Calculated properties

[DFT (r2SCAN)] amorphous indium gallium oxide with an atomic In:Ga ratio of 1:5, O atom (bonded to 1 In and 2 Ga; 3.28 Å from the defect) at an O vacancy (charge 0; the missing O was bonded to 3 Ga; nearest metals Ga at 1.7 Å, Ga at 2.2 Å, Ga at 2.2 Å, Ga at 3.4 Å and Ga at 3.5 Å) (remark: not checked against measurements; a learned potential made the glass; includes a lasting rearrangement of the glass; with the core hole its sign may differ): initial-state O 1s binding-energy shift (relative to its element's mean in the defect-free film) = 0.08 eV, initial-state O 1s binding-energy shift (relative to the same atom without the defect) = -0.20 eV
[DFT (r2SCAN)] a-In–Ga–Zn–O with cation ratio In:Ga:Zn = 3:2:1, O atom (bonded to 3 In and 1 Ga; 3.24 Å from the defect) at an O vacancy (charge +2; the missing O was bonded to 3 In; nearest metals In at 2.0 Å, In at 2.3 Å, In at 2.4 Å, Ga at 3.1 Å and Ga at 3.4 Å) (remark: not checked against measurements; a learned potential made the glass; without the cell's charged background, about 0.2 eV higher per unit of positive charge; with the core hole its sign may differ): initial-state O 1s binding-energy shift (relative to its element's mean in the defect-free film) = 0.24 eV, initial-state O 1s binding-energy shift (relative to the same atom without the defect) = -0.13 eV
[DFT (r2SCAN)] amorphous indium zinc oxide with an atomic In:Zn ratio of 2:1, O atom (bonded to 2 In and 1 Zn; to 3 In and 1 Zn without the defect; 1.68 Å from the defect) at interstitial H (charge -1; as a hydroxyl; nearest metals In at 2.4 Å, In at 2.7 Å, In at 2.7 Å, In at 2.8 Å and Zn at 2.8 Å) (remark: not checked against measurements; a learned potential made the glass; the structure isn't a minimum in HSE06; it may ionize in a larger cell; metals trap two of the electrons, and in HSE06 such forms are almost never as stable as charge +1; without the cell's charged background, about 0.2 eV higher per unit of positive charge; with the core hole its sign may differ): initial-state O 1s binding-energy shift (relative to its element's mean in the defect-free film) = -0.25 eV, initial-state O 1s binding-energy shift (relative to the same atom without the defect) = -0.55 eV
[DFT (r2SCAN)] amorphous indium gallium oxide with an atomic In:Ga ratio of 3:1, O atom (bonded to 4 In; 3.07 Å from the defect) at an O vacancy holding one H (charge +1; as H on metal; the missing O was bonded to 3 In and 1 Ga; nearest metals Ga at 1.8 Å, In at 2.2 Å, In at 2.3 Å, In at 2.8 Å and Ga at 3.4 Å) (remark: not checked against measurements; a learned potential made the glass; without the cell's charged background, about 0.2 eV higher per unit of positive charge; with the core hole its sign may differ): initial-state O 1s binding-energy shift (relative to its element's mean in the defect-free film) = 0.35 eV, initial-state O 1s binding-energy shift (relative to the same atom without the defect) = 0.12 eV
[DFT (r2SCAN)] a-In–Ga–Zn–O with cation ratio In:Ga:Zn = 1:4:1, O atom (bonded to 1 In, 1 Ga and 2 Zn; 3.48 Å from the defect) at interstitial H (charge -1; as a hydroxyl; nearest metals Ga at 2.3 Å, Zn at 2.6 Å, Ga at 2.6 Å, In at 2.8 Å and Zn at 2.9 Å) (remark: not checked against measurements; a learned potential made the glass; metals trap two of the electrons, and in HSE06 such forms are almost never as stable as charge +1; includes a lasting rearrangement of the glass; without the cell's charged background, about 0.2 eV higher per unit of positive charge; with the core hole its sign may differ): initial-state O 1s binding-energy shift (relative to its element's mean in the defect-free film) = 0.14 eV, initial-state O 1s binding-energy shift (relative to the same atom without the defect) = 0.01 eV
[DFT (r2SCAN)] amorphous In-Ga-Zn oxide (In:Ga:Zn = 2:3:1), O atom (bonded to 3 In; to 3 In and 1 Zn without the defect; 2.33 Å from the defect) at an O vacancy (charge +2; the missing O was bonded to 4 In; nearest metals In at 2.0 Å, In at 2.3 Å, In at 2.3 Å, In at 2.4 Å and Ga at 3.8 Å) (remark: not checked against measurements; a learned potential made the glass; includes a lasting rearrangement of the glass; without the cell's charged background, about 0.2 eV higher per unit of positive charge; with the core hole its sign may differ): initial-state O 1s binding-energy shift (relative to its element's mean in the defect-free film) = 0.05 eV, initial-state O 1s binding-energy shift (relative to the same atom without the defect) = 0.20 eV
[DFT (r2SCAN)] amorphous indium zinc oxide with an atomic In:Zn ratio of 1:3, O atom (bonded to 1 In and 3 Zn; 3.21 Å from the defect) at interstitial H (charge -1; as a hydroxyl; nearest metals Zn at 2.3 Å, Zn at 2.5 Å, Zn at 2.7 Å, In at 2.7 Å and In at 2.7 Å) (remark: not checked against measurements; a learned potential made the glass; it may ionize in a larger cell; metals trap two of the electrons, and in HSE06 such forms are almost never as stable as charge +1; without the cell's charged background, about 0.2 eV higher per unit of positive charge; with the core hole its sign may differ): initial-state O 1s binding-energy shift (relative to its element's mean in the defect-free film) = -0.28 eV, initial-state O 1s binding-energy shift (relative to the same atom without the defect) = -0.51 eV
[DFT (r2SCAN)] amorphous In-Zn oxide (In:Zn = 1:1), O atom (bonded to 1 In and 3 Zn; 3.53 Å from the defect) at an O vacancy (charge +2; the missing O was bonded to 2 In and 2 Zn; nearest metals Zn at 2.1 Å, Zn at 2.2 Å, In at 2.3 Å, In at 2.8 Å and In at 3.3 Å) (remark: not checked against measurements; a learned potential made the glass; without the cell's charged background, about 0.2 eV higher per unit of positive charge; with the core hole its sign may differ): initial-state O 1s binding-energy shift (relative to its element's mean in the defect-free film) = 0.03 eV, initial-state O 1s binding-energy shift (relative to the same atom without the defect) = 0.22 eV
[DFT (r2SCAN)] a-In–Ga–Zn–O with cation ratio In:Ga:Zn = 1:1:2, O atom (bonded to 2 Ga and 1 Zn; 3.01 Å from the defect) at an O vacancy holding one H (charge +1; as H on metal; the missing O was bonded to 1 In and 2 Zn; nearest metals Zn at 1.9 Å, Zn at 1.9 Å, In at 2.8 Å, Ga at 3.2 Å and Ga at 3.4 Å) (remark: not checked against measurements; a learned potential made the glass; without the cell's charged background, about 0.2 eV higher per unit of positive charge; with the core hole its sign may differ): initial-state O 1s binding-energy shift (relative to its element's mean in the defect-free film) = 0.49 eV, initial-state O 1s binding-energy shift (relative to the same atom without the defect) = 0.07 eV
[DFT (r2SCAN)] amorphous indium gallium oxide with an atomic In:Ga ratio of 1:2, O atom (bonded to 1 In and 2 Ga; 3.59 Å from the defect) at an O vacancy (charge 0; the missing O was bonded to 2 In and 1 Ga; nearest metals In at 1.6 Å, Ga at 1.8 Å, In at 2.7 Å, Ga at 3.0 Å and Ga at 3.3 Å) (remark: not checked against measurements; a learned potential made the glass; with the core hole its sign may differ): initial-state O 1s binding-energy shift (relative to its element's mean in the defect-free film) = 0.45 eV, initial-state O 1s binding-energy shift (relative to the same atom without the defect) = -0.12 eV
[DFT (r2SCAN)] amorphous indium zinc oxide with an atomic In:Zn ratio of 5:1, O atom (bonded to 3 In; to 4 In without the defect; 2.95 Å from the defect) at an O vacancy holding one H (charge +1; as H on metal; the missing O was bonded to 1 In and 2 Zn; nearest metals Zn at 1.8 Å, Zn at 1.9 Å, In at 2.0 Å, In at 3.2 Å and In at 3.7 Å) (remark: not checked against measurements; a learned potential made the glass; without the cell's charged background, about 0.2 eV higher per unit of positive charge; with the core hole its sign may differ): initial-state O 1s binding-energy shift (relative to its element's mean in the defect-free film) = 0.19 eV, initial-state O 1s binding-energy shift (relative to the same atom without the defect) = -0.10 eV
[DFT (r2SCAN)] low-density a-InGaZnO4 model with ρ = 5.24 g·cm⁻³, O atom (bonded to 1 In, 2 Ga and 1 Zn; 2.87 Å from the defect) at an O vacancy with one H 3.9 Å away (charge -1; as H on metal; the missing O was bonded to 2 In and 1 Ga; the metals nearest to the vacant site are In at 1.6 Å, In at 2.0 Å, In at 2.9 Å, In at 3.5 Å and Ga at 3.5 Å) (remark: not checked against measurements; a learned potential made the glass; metals trap two of the electrons, and in HSE06 such forms are almost never as stable as charge +1; without the cell's charged background, about 0.2 eV higher per unit of positive charge; with the core hole its sign may differ): initial-state O 1s binding-energy shift (relative to its element's mean in the defect-free film) = 0.47 eV, initial-state O 1s binding-energy shift (relative to the same atom without the defect) = -0.09 eV
[DFT (r2SCAN)] amorphous gallium zinc oxide with an atomic Ga:Zn ratio of 1:2, O atom (bonded to 3 Ga; to 2 Ga and 1 Zn without the defect; 2.44 Å from the defect) at an O vacancy (charge +2; the missing O was bonded to 1 Ga and 2 Zn; nearest metals Zn at 1.9 Å, Ga at 2.2 Å, Zn at 2.6 Å, Ga at 3.2 Å and Ga at 3.9 Å) (remark: not checked against measurements; a learned potential made the glass; includes a lasting rearrangement of the glass; without the cell's charged background, about 0.2 eV higher per unit of positive charge; with the core hole its sign may differ): initial-state O 1s binding-energy shift (relative to its element's mean in the defect-free film) = 0.86 eV, initial-state O 1s binding-energy shift (relative to the same atom without the defect) = 0.85 eV
[DFT (r2SCAN)] amorphous Ga-Zn oxide (Ga:Zn = 5:1), O atom (bonded to 2 Ga and 1 Zn; 3.22 Å from the defect) at an O vacancy with one H 3.9 Å away (charge +1; as H on metal; the missing O was bonded to 3 Ga; the metals nearest to the vacant site are Ga at 1.8 Å, Ga at 2.1 Å, Ga at 2.4 Å, Ga at 2.9 Å and Ga at 3.2 Å) (remark: not checked against measurements; a learned potential made the glass; without the cell's charged background, about 0.2 eV higher per unit of positive charge; with the core hole its sign may differ): initial-state O 1s binding-energy shift (relative to its element's mean in the defect-free film) = -0.10 eV, initial-state O 1s binding-energy shift (relative to the same atom without the defect) = 0.22 eV
[DFT (r2SCAN)] a-In–Ga–Zn–O with cation ratio In:Ga:Zn = 4:1:1, interstitial H (charge -1; with two electrons trapped on metals) (remark: not checked against measurements; a learned potential made the glass; without the cell's charged background, about 0.2 eV higher per unit of positive charge; with the core hole its sign may differ; some sites may ionize in a larger cell; some sites aren't minima in HSE06; most sites include a lasting rearrangement of the glass; most sites are probably less stable than at charge +1): initial-state O 1s binding-energy shift (averaged over the O other than a hydroxyl's within 4 Å of the defect, relative to the same atoms without it, mean over 30 sites) = -0.02 eV, initial-state O 1s binding-energy shift (averaged over the O other than a hydroxyl's within 4 Å of the defect, relative to the same atoms without it, lowest of 30 sites) = -0.20 eV, initial-state O 1s binding-energy shift (averaged over the O other than a hydroxyl's within 4 Å of the defect, relative to the same atoms without it, highest of 30 sites) = 0.13 eV
[DFT (r2SCAN)] a-In–Ga–Zn–O with cation ratio In:Ga:Zn = 10:1:1, O atom (bonded to 2 In and 1 Zn; 3.07 Å from the defect) at interstitial H (charge -1; as H on metal; nearest metals In at 1.9 Å, In at 2.2 Å, Ga at 2.9 Å, Zn at 2.9 Å and In at 3.1 Å) (remark: not checked against measurements; a learned potential made the glass; usually not the lowest form at this charge; without the cell's charged background, about 0.2 eV higher per unit of positive charge; with the core hole its sign may differ): initial-state O 1s binding-energy shift (relative to its element's mean in the defect-free film) = -0.18 eV, initial-state O 1s binding-energy shift (relative to the same atom without the defect) = 0.07 eV